{"formula": "EuNiSi2 (0 0 1)", "sg": "Cmcm", "case": "d_slab = 8.0 Å", "xc": "optB86b-vdW+U", "remark": "not the ground state", "magnetization M [μ_B/atom]": 1.78}
{"formula": "MnFeB3 (0 0 1)", "sg": "Cmcm", "case": "d_slab = 8.8 Å", "xc": "r2SCAN", "magnetization M [μ_B/atom]": 0.83}
{"formula": "MnPtRhPd6", "sg": "Cm", "xc": "HISS", "remark": "not the ground state", "magnetization M [μ_B/atom]": 0.95}
{"formula": "Co2Pt2NiAl (0 1 0)", "sg": "C2/m", "case": "d_slab = 5.5 Å", "xc": "HSE06", "remark": "doubtful: the cells may be in different spin or electronic states, so their differences needn't come from the stated change", "magnetization M [μ_B/atom]": 0.88}
{"formula": "NiSiO3", "sg": "C2/c", "xc": "HSE06", "magnetization M [μ_B/atom]": 0.40}
{"formula": "MgMnAu2 (1 1 0)", "sg": "Fm-3m", "case": "d_slab = 6.8 Å", "xc": "r²SCAN+rVV10", "magnetization M [μ_B/atom]": 1.15}
{"formula": "ScCr2Te4", "sg": "C2/m", "case": "(110) surface, 11.3 Å film", "xc": "PBEsol", "magnetization M [μ_B/atom]": 1.00}
{"formula": "Mn4Co3Ni", "sg": "I4/mmm", "xc": "r2SCAN", "magnetization M [μ_B/atom]": 2.14}
{"formula": "NaMn3O6", "sg": "C2/m", "xc": "r²SCAN+rVV10", "magnetization M [μ_B/atom]": 0.80}
{"formula": "CrGe2F6", "sg": "P-1", "xc": "LDA+U", "magnetization M [μ_B/atom]": 0.44}
{"formula": "GdCuGa3 (1 0 0)", "sg": "I4mm", "case": "d_slab = 4.1 Å", "xc": "HSE12", "magnetization M [μ_B/atom]": 1.43}
{"formula": "Fe3Co2Ni3", "sg": "P4mm", "case": "(110) surface, 5.2 Å film", "xc": "HSE06", "magnetization M [μ_B/atom]": 1.98}
{"formula": "RuCo2Ni", "sg": "R3m", "case": "(11-20) surface, 5.1 Å film", "xc": "HSE06", "remark": "doubtful: the run may have ended in a false, metastable or unconverged electronic or spin state", "magnetization M [μ_B/atom]": 1.50}
{"formula": "FeGe2", "sg": "I4/mcm", "xc": "HSE06", "magnetization M [μ_B/atom]": 0.69}
{"formula": "HoCu2In", "sg": "Fm-3m", "case": "(110) surface, 9.2 Å film", "xc": "PBEsol", "magnetization M [μ_B/atom]": 0.92}
{"formula": "RhCo", "case": "(110) film, about 9 Å thick ({100} on the underlying cubic axes), with Nb for the outermost Co", "xc": "MS-B86bl", "magnetization M [μ_B/atom]": 0.64}
{"formula": "MnCo2Ge", "sg": "Cmmm", "xc": "PBEsol", "magnetization M [μ_B/atom]": 1.25, "experiment": "MnCo2Ge (L2_1, Fm-3m): saturation moment per atom 1.21 μB"}
{"formula": "TaRu2Fe", "sg": "Fm-3m", "case": "(110) surface, 4.3 Å film", "xc": "r2SCAN", "magnetization M [μ_B/atom]": 1.03}
{"formula": "Mg2Co3Ga (10-10)", "sg": "P63/mmc", "case": "d_slab = 12.6 Å", "xc": "r2SCAN", "magnetization M [μ_B/atom]": 0.73}
{"formula": "GdAu2In", "sg": "Fm-3m", "xc": "HSE06", "magnetization M [μ_B/atom]": 1.80}
{"formula": "La2CoRh3Pt6", "sg": "C2/m", "xc": "HSE06", "remark": "not the ground state", "magnetization M [μ_B/atom]": 0.22}
{"formula": "MnFe4Ni5", "sg": "P4/m", "xc": "HSE06", "magnetization M [μ_B/atom]": 1.98}
{"formula": "TbInS2", "sg": "C2/m", "xc": "HSE06", "magnetization M [μ_B/atom]": 1.50}
{"formula": "Ni2Se3 (0001)", "sg": "R-3c", "case": "d_slab = 5.2 Å", "xc": "PBEsol", "magnetization M [μ_B/atom]": 0.23}
{"formula": "VPtS4", "sg": "C2/m", "case": "2D sheet, 1 monolayer", "xc": "rVV10", "magnetization M [μ_B/atom]": 0.17}
{"formula": "Ba3EuTi4O10", "sg": "I4/mmm", "xc": "HSEsol", "magnetization M [μ_B/atom]": 0.41}
{"formula": "TaMnFeSn (1 1 0)", "sg": "F-43m", "case": "d_slab = 6.4 Å", "xc": "PBEsol+SOC", "magnetization M [μ_B/atom]": 0.73}
{"formula": "CoCu6Al", "sg": "R-3m", "case": "(11-20) surface, 8.0 Å film", "xc": "HSE06", "magnetization M [μ_B/atom]": 0.24}
{"formula": "Y2Co3Ge (10-10)", "sg": "P63/mmc", "case": "d_slab = 4.5 Å", "xc": "r2SCAN", "magnetization M [μ_B/atom]": 0.60}
{"formula": "BaVAs2O8 (1 0 0)", "sg": "C2/m", "case": "d_slab = 4.1 Å", "xc": "vdW-DF2", "magnetization M [μ_B/atom]": 0.03}
{"formula": "NaErCl4", "sg": "P2/c", "xc": "HISS", "magnetization M [μ_B/atom]": 0.50}
{"formula": "Ti3Ru (1 1 0)", "sg": "Fm-3m", "case": "d_slab = 11.0 Å", "xc": "PBEsol", "magnetization M [μ_B/atom]": 0.23}